DFT results

| Formula | Symmetry | Case | Method | Result |
|---|---|---|---|---|
| Y6Cu2In | Immm, no. 71 | - | DFT-r2SCAN | average Bader charge of Y 1.09 e; average Bader charge of Cu -2.03 e; average Bader charge of In -2.49 e |
| Rb2PbCd2Se4 | C2/m, no. 12 | - | r2SCAN+rVV10 | me* (DOS) 0.63 mₑ; conduction-band effective DOS at 300 K 1.3e+19 cm^-3; CB1–CB2 separation 0.54 eV; hole effective mass 1.0 mₑ; density of states effective mass of holes 3.0 mₑ; valence-band effective DOS at 300 K 1.3e+20 cm^-3 |
| C11H9N3O4 | P2_1/m, no. 11 | - | r2SCAN+rVV10 | single-crystal elastic constant C11 62.3 GPa; single-crystal elastic constant C12 11.3 GPa; single-crystal elastic constant C13 36.8 GPa; single-crystal elastic constant C22 24.8 GPa; single-crystal elastic constant C23 4.0 GPa; single-crystal elastic constant C33 86.9 GPa |
| FeRh2Al3 | P4/mmm | - | DFT-r2SCAN | ΔHf -0.84 eV atom⁻¹ |
| MnPd6Au | P4/mmm, no. 123 | - | DFT-r2SCAN | magnetization M 0.00 μ_B/atom |
| YZrCu | Cmcm, no. 63 | - | DFT-r2SCAN | real part of the relative permittivity at 633 nm -1.3; optical dielectric constant (imaginary part, 633 nm) 20 |
| RbFeBr3 | C2/c, no. 15 | - | r2SCAN+U+rVV10 | VB1–VB2 splitting in the spin channel of the VBM 0.00 eV |
| Li4FeRuO6 | C2, no. 5 | - | r2SCAN+U | bulk modulus 108 GPa |
| Cu3SiO4 | I-42m, no. 121 | - | DFT-r2SCAN | average volume per atom 11.0 Å³ per atom |
| CaMg3Pd | Cmmm, no. 65 | - | DFT-r2SCAN | Mg–Pd nearest-neighbor distance 2.69 Å; Ca–Pd nearest-neighbor distance 3.09 Å |
| Zr2VRh5 | Pbam, no. 55 | - | DFT-r2SCAN | Zr 4d partial density of states at the Fermi level per eV per Zr atom 0.25; V 3d partial density of states at the Fermi level per eV per V atom 1.11; Rh 4d partial density of states at the Fermi level per eV per Rh atom 0.42 |
| MnNi2 | Pnma, no. 62 | - | DFT-r2SCAN | average Bader charge of Mn 0.62 e; average Bader charge of Ni -0.31 e |
| Ba2PtIn | Amm2, no. 38 | - | DFT-r2SCAN | hyperbolic bandwidth 0.00 eV; average imaginary part of the interband relative permittivity (800–2500 nm) 23 |
| YHf2P3 | Immm, no. 71 | - | DFT-r2SCAN | DOS at the Fermi level (SOC included) 0.32 per eV per atom; binding energy per atom relative to free atoms (SOC included) 5.90 eV atom⁻¹ |
| TiPd5P | P4/mmm, no. 123 | - | DFT-r2SCAN | theoretical Eg 0.00 eV |
| FrLiCu2Cl4 | I222, no. 23 | - | r2SCAN+rVV10 | ΔHf -1.38 eV atom⁻¹ |
| CaCuSn | Imm2, no. 44 | recoil-free γ-ray resonance absorption by tin-119 | DFT-r2SCAN | mean IS (vs. CaSnO3 or SnO2) 1.83 mm/s |
| C11H6N2O | P21/c | - | r2SCAN+rVV10 | me* along b 1.5 mₑ; me* along a 14 mₑ |
| Pd4Pt4Ag | I4/mmm, no. 139 | - | DFT-r2SCAN | imaginary part of the dielectric constant due to interband transitions at 3 eV 10; imaginary part of the dielectric constant due to interband transitions at 5 eV 4.4 |
| Ni2VSe3 | P2_1/m, no. 11 | - | r2SCAN+rVV10 | mean Bader basin volume V_Bader of Ni 11.8 Å3; mean Bader basin volume V_Bader of V 9.8 Å3; mean Bader basin volume V_Bader of Se 25.4 Å3 |
| RbLiZnBr4 | P21/m | - | r2SCAN+rVV10 | hole effective mass along b 0.55 mₑ; mh* (∥ a) 3.5 mₑ |
| KGeH2 | P1 | - | DFT-r2SCAN | H 1s PDOS per atom integrated over occupied states 1.1; occupied H 1s band center relative to the valence band maximum -4.48 eV |
| Y2ZnTe | R-3m, no. 166 | - | r2SCAN+rVV10 | average Bader charge of Y 1.61 e; average Bader charge of Zn -1.77 e; average Bader charge of Te -1.46 e |
| La6C2N | C2/m, no. 12 | - | r2SCAN+rVV10 | g(EF) 0.68 per eV per atom |
| CeRh2 | Fd-3m | - | DFT-r2SCAN | ΔHf -0.75 eV atom⁻¹ |
| Tb2Mn3Cu9P7 | P-6, no. 174 | - | DFT-r2SCAN | Cu–P nearest-neighbor distance 2.34 Å; Mn–P nearest-neighbor distance 2.48 Å; Tb–P nearest-neighbor distance 2.89 Å |
| CeCuOS | P4/nmm, no. 129 | - | r2SCAN shifted to the HSE06 gap | theoretical excess of the optical onset over the energy gap 0.01 eV; direct-transition absorption onset at α = 10 × 10⁴ cm⁻¹ 3.17 eV; α_dir(589 nm) 0.00 per μm; theoretical maximum power conversion efficiency of a 0.5 μm thick solar cell from direct absorption 11.6 % |
| BaYBr4 | C2/c, no. 15 | - | r2SCAN+rVV10 | mean Bader basin volume V_Bader of Ba 27.2 Å3; mean Bader basin volume V_Bader of Y 16.8 Å3; mean Bader basin volume V_Bader of Br 35.5 Å3 |
| SrCaSi4 | I-4m2, no. 119 | - | DFT-r2SCAN | real part of the relative permittivity at 633 nm -3.5; optical dielectric constant (imaginary part, 633 nm) 11 |
| Ni4S | P-42_1c, no. 114 | - | DFT-r2SCAN | plasma energy 2.14 eV; Fermi velocity vF (rms) 1.62 ×10⁵ m/s; figure of merit ρ0λ 19.0 ×10⁻¹⁶ Ω m²; plasma frequency along the direction where it is lowest 1.91 eV; maximum plasma energy ħω_p 2.24 eV; ρλ along the most favorable axis 16.4 ×10⁻¹⁶ Ω m² |
| Na3PdSc3O8 | R-3m | - | DFT-HSE06 | theoretical minimum direct energy gap 3.38 eV; theoretical band gap with SOC 3.38 eV |
| Na2CaCeSe4 | P2/m, no. 10 | - | r2SCAN+SOC | r2SCAN+SOC band gap 0.82 eV |